First-principles data

Task: estimate the DFT (r2SCAN) result for La$_3$Pt$_3$Ga [C2/m].
Answer: worst-axis ρ$_{0λ}$ 25.4 ×10⁻¹⁶ Ω m²

Task: estimate the DFT (r2SCAN) result for Nb$_2$PtAl$_3$ [P6$_3$/mmc].
Answer: worst-axis ρ$_{0λ}$ 46.6 ×10⁻¹⁶ Ω m²